{"formula": "CoZrP₂", "sg": "P4/nmm", "xc": "DFT (PBEsol)", "density of states within about 0.4 eV of the Fermi energy [states/eV per atom]": 0.623}
{"formula": "stage-1 LiC₆", "case": "Mg substitutional on Li, -3% (0001) epitaxial strain, dopant fraction 1/6", "xc": "DFT (PBE)", "density of states within about 0.4 eV of the Fermi energy [states/eV per atom]": 0.160}
{"formula": "ReO₃", "sg": "P6₃22", "case": "Nb substitutional on Re, 8.33% Nb-doped, under +1.5% (0001) epitaxial strain", "xc": "r2SCAN meta-GGA", "density of states within about 0.4 eV of the Fermi energy [states/eV per atom]": 0.246}
{"formula": "SrAl₄", "sg": "I4/mmm", "xc": "r2SCAN+D3(BJ)", "density of states within about 0.4 eV of the Fermi energy [states/eV per atom]": 0.253}
{"formula": "Au₄In₇Sb", "sg": "Amm2", "xc": "LAK", "density of states within about 0.4 eV of the Fermi energy [states/eV per atom]": 0.317}
{"formula": "Ti₂CN", "sg": "P3̄m1", "case": "neutral N vacancy (site 2 of 2), 48-atom supercell", "xc": "DFT (PBEsol)", "density of states within about 0.4 eV of the Fermi energy [states/eV per atom]": 0.296}
{"formula": "InAlPSb", "sg": "R3m", "case": "neutral antisite In on the Al sublattice, 28-atom supercell", "xc": "DFT (PBE)", "density of states within about 0.4 eV of the Fermi energy [states/eV per atom]": 0.092}
{"formula": "4H(b)-TaSe₂", "xc": "revTPSS", "density of states within about 0.4 eV of the Fermi energy [states/eV per atom]": 0.525}
{"formula": "Be₅Au", "sg": "F4̄3m", "case": "Si substitutional on Be (6-fold site), 5% Si-doped", "xc": "WC", "density of states within about 0.4 eV of the Fermi energy [states/eV per atom]": 0.166}
{"formula": "PtSeTe", "sg": "P3m1", "xc": "DFT (PBE)", "remark": "doubtful", "density of states within about 0.4 eV of the Fermi energy [states/eV per atom]": 0.321}
{"formula": "W₂MoReS₈", "sg": "Pm", "xc": "rev-vdW-DF2", "remark": "doubtful", "density of states within about 0.4 eV of the Fermi energy [states/eV per atom]": 0.346}
{"formula": "gamma-brass Ir₂Zn₁₁", "xc": "DFT (PBEsol)", "density of states within about 0.4 eV of the Fermi energy [states/eV per atom]": 0.320}
{"formula": "Cu", "sg": "Fm-3m", "case": "neutral Cu vacancy, 27-atom cell", "xc": "DFT (PBEsol)", "density of states within about 0.4 eV of the Fermi energy [states/eV per atom]": 0.288}
{"formula": "Zr₅Al₂C₃", "sg": "R3̄m", "case": "neutral Al vacancy, 30-atom supercell", "xc": "DFT (PBEsol)", "density of states within about 0.4 eV of the Fermi energy [states/eV per atom]": 0.427}
{"formula": "HfSSe", "sg": "P6̄m2", "xc": "PBE+D3(BJ)", "density of states within about 0.4 eV of the Fermi energy [states/eV per atom]": 0.226}
{"formula": "Nb₃Se₂S₄", "sg": "P1", "xc": "rev-vdW-DF2", "remark": "doubtful", "density of states within about 0.4 eV of the Fermi energy [states/eV per atom]": 0.708}